Simulation summary

TlZn8Co15S32 in R-3m / DFT-r2SCAN / net magnetization 0.0 Bohr magnetons per atom
(110)-oriented V2CuGa4 surface in P4/mbm / DFT-r2SCAN / surface energy γ 1.6 J/m²
Sr3LaZnRuO8 in Amm2 / DFT-r2SCAN / ΔHf -2.6 eV per atom
Ca4Bi2Se in Fd-3m, (311) surface / DFT-r2SCAN / surface energy γ 0.5 J/m²
TiNi4As2 in P4_2/mnm / DFT-r2SCAN / bulk modulus 181 GPa
TlCa7YCu7F32 in P2 / r²SCAN+U (remark: the magnetic order is undecided) / highest magnetic moment on any atom 0.80 μB / magnetization 0.02 T / lowest energy among non-FM spin configurations, referenced to FM 0.0 meV per magnetic atom
Na2CrO4 in Fddd, ion: H, by: interstitial, directions: 1 / r²SCAN (on a learned potential's structures, which DFT didn't relax again where its forces were small, with any size correction from that potential's own relaxations) / Em (H_i, lowest-barrier path) 0.41 eV
Cs2Cd2O3 in C2/m / G₀W₀@r²SCAN (with r²SCAN's spin-orbit coupling added) / theoretical spin-orbit-corrected G0W0 minimum direct gap 2.61 eV / theoretical energy difference between the lowest direct and fundamental quasiparticle gaps (G₀W₀ including spin–orbit coupling) 0.00 eV